Simulation summary

compound; case; functional; remark; result
amorphous InGaZnO4 with a low mass density of 5.24 g cm⁻³; "In atom (with a share of the trapped electrons; neighbours O at 2.13, 2.14, 2.21 and 2.24 Å; nearest metal In at 2.81 Å; 1.72 Å from the defect) at an O vacancy (charge 0; the missing O was bonded to 2 In and 1 Ga; nearest metals In at 1.7 Å, In at 1.8 Å, Ga at 2.2 Å, Ga at 2.9 Å and In at 3.4 Å)"; r²SCAN ΔSCF; "not checked against measurements; a learned potential made the glass"; ΔE_B(In 3d) with respect to the pristine-film In average -0.63 eV
dried amorphous SiO2 substrate with exposed, strained silicon sites and 1.4 × 10¹⁴ free OH groups per cm²; "O atom (in C5H9O2; bonded to C, and to Si of the surface) of reacted tBuCOOH (split into C5H9O2 (on Si) and H (on O)), surface concentration Γ = 0.69 nm⁻²"; r²SCAN on r²SCAN+rVV10 geometries; "one small patch, and a learned potential made the glass; the surface is metastable, as it has a lower form; other products may be lower"; "ground-state Bader charge of O -1.38 e; Q_Bader of O (final state, incl. core-hole charge) -0.79 e; screening electrons gained by the adsorbate with the core hole (Bader count, which overstates charge transfer) 0.14"